Computed values

- a shorted capacitor of polar (Pca21) HfO2 (001) between W(110) electrodes, 8 cation planes thick, bcc W strained to fit the film, abrupt single-domain model, polarization counted from cubic fluorite, with 1/2 N added for each outermost cation at its top interface, polarized away from the top interface: PBEsol on r²SCAN+rVV10 geometries (remark: not checked against measurements) electric field across the film thickness (negative when opposing the polarisation) 2.2 MV/cm
- shorted FeCAP made of (001)-oriented Pca21 Hf0.5Zr0.5O2 and Mo(110) electrodes, 8 cation planes thick, ordered alloy, bcc Mo strained to fit the film, single domain, polarization counted from cubic fluorite, with Si in place of all the outermost cations at its top interface, polarized away from the top interface: LDA on r²SCAN+rVV10 geometries (remark: not checked against measurements) electric field across the film thickness (negative when opposing the polarisation) -1.5 MV/cm
- shorted MIM structure with iridium-terminated IrAl(001) plates and a (001)-oriented P4mm PbZr0.5Ti0.5O3 insulator, 16 cation planes thick, ending in (Zr,Ti)O2 below and PbO above, ordered alloy, CsCl-type IrAl strained to fit the film, abrupt single-domain model, polarized toward the top interface: LDA on r²SCAN+rVV10 geometries (remark: not checked against measurements; the electrode is strained by up to 5.7%; sensitive to the k-mesh) electric field across the film thickness (negative when opposing the polarisation) -0.2 MV/cm
- shorted FeCAP made of (001)-oriented Pca21 HfO2 and (111)-oriented, titanium-terminated TiC electrodes, film thickness 8 cation planes, misfit strain taken up by rock-salt TiC, sharp interfaces, no domain walls, P measured from cubic fluorite: r²SCAN+rVV10 (remark: not checked against measurements; the film became distorted at an interface) electric field across the film thickness (negative when opposing the polarisation) -3.0 MV/cm
- a shorted capacitor of polar (Pca21) Hf0.5Zr0.5O2 (111) between Pt(111) electrodes, 10 cation planes thick, ordered alloy, fcc Pt strained to fit the film, abrupt single-domain model, polarization counted from cubic fluorite: RPBE on r²SCAN+rVV10 geometries (remark: not checked against measurements; an electrode reconstructed) electric field across the film thickness (negative when opposing the polarisation) -0.1 MV/cm
- MFM capacitor at 0 V (ferroelectric: tetragonal P4mm PbZr0.5Ti0.5O3 (001), both electrodes: Ag (001)), 16 cation planes thick, ending in (Zr,Ti)O2 below and PbO above, ordered alloy, fcc Ag strained to fit the film, single domain, polarized toward the top interface: TASK on r²SCAN+rVV10 geometries (remark: not checked against measurements; sensitive to the k-mesh) electric field across the film thickness (negative when opposing the polarisation) -2.8 MV/cm
- a shorted capacitor of polar (Pca21) Hf0.5Zr0.5O2 (001) between N-ended TiN(111) electrodes, 8 cation planes thick, ordered alloy, rock-salt TiN strained to fit the film, abrupt single-domain model, polarization counted from cubic fluorite, with 1/2 O removed for each outermost cation at its top interface, polarized toward the top interface: r²SCAN+rVV10 (remark: not checked against measurements; an electrode reconstructed) electric field across the film thickness (negative when opposing the polarisation) 0.9 MV/cm
- a shorted capacitor of polar (Pca21) Hf0.5Zr0.5O2 (001) between Si-ended WSi2(001) electrodes, 8 cation planes thick, ordered alloy, tetragonal WSi2 strained to fit the film, abrupt single-domain model, polarization counted from cubic fluorite: TASK on r²SCAN+rVV10 geometries (remark: not checked against measurements) electric field across the film thickness (negative when opposing the polarisation) 5.8 MV/cm